First-principles data

formula; space group; case; functional; remark; mean lateral strain ε_lat [%]
312 MAX phase Ti3C2Ge; -; -3% uniaxial strain parallel to [1-100]; DFT-PBEsol; -; 0.680
2H-SiC; -; -0.5% uniaxial strain parallel to [11-20]; DFT-PBEsol; -; 0.073
Ba-122 (BaFe2As2); -; -1.6% uniaxial strain parallel to [001]; DFT-PBEsol; -; 0.485
layered perovskite K2MnF4; -; +0.75% uniaxial strain parallel to [110]; DFT-PBEsol; -; -0.255
GeSi5; P3m1; -2% uniaxial strain parallel to [0001]; DFT-PBE; -; 0.337
GeSi3C3Sn; P3m1; +0.8% uniaxial strain parallel to [11-20]; DFT-PBE; -; -0.155
Al3PAsSb; P3m1; +2% uniaxial strain along [11-20]; DFT-PBE; -; -0.482
TaSi7C8; R3m; +1.6% uniaxial strain parallel to [0001]; DFT-PBE; -; -0.187
TiCoNiSi6; P3m1; -1% uniaxial strain parallel to [11-20]; DFT-PBE; -; 0.336
RbCuTiN2; P-4m2; +0.75% uniaxial strain parallel to [001]; DFT-PBEsol; doubtful; -0.112
B8 FeO; P6_3/mmc; +1.5% uniaxial strain parallel to [11-20]; DFT-PBE; -; -0.516
TaMoS2Te2; P-6m2; +1.6% uniaxial strain parallel to [0001]; rev-vdW-DF2; -; -0.107
Hf2TiSe6; R-3; +2.4% uniaxial strain parallel to [11-20]; PBE+D3(BJ); -; -0.462
NbWTe4; P-6m2; -1% uniaxial strain parallel to [1-100]; rev-vdW-DF2; -; 0.279
SrAl4; I4/mmm; +3% uniaxial strain parallel to [001]; DFT-PBE; -; -0.792
ordered Al1.5Ga0.5S3; R3; +1.5% uniaxial strain parallel to [0001]; DFT-PBE; -; -0.309
Ag2CuAl; P3m1; +0.8% uniaxial strain parallel to [11-20]; DFT-PBEsol; -; -0.262
Zr3Cu4Ge2; P-62m; -1% uniaxial strain parallel to [1-100]; DFT-PBEsol; -; 0.310
trirutile-type MgTa2O6; -; +3.6% uniaxial strain parallel to [001]; DFT-PBEsol; -; -1.044
CoNi3Ge2Si2; P4mm; -1.6% uniaxial strain parallel to [001]; DFT-PBEsol; -; 0.533
TaIrAl2; I-4m2; -2.4% uniaxial strain parallel to [110]; DFT-PBEsol; -; 0.649
Zr3O; R-3c; +1% uniaxial strain parallel to [0001]; DFT-PBE; -; -0.291
CdZrCSe; P3m1; +2% uniaxial strain along [0001]; DFT-PBE; -; -0.239
ordered InP0.5Sb0.5; R3m; +1.2% uniaxial strain parallel to [1-100]; DFT-PBE; -; -0.322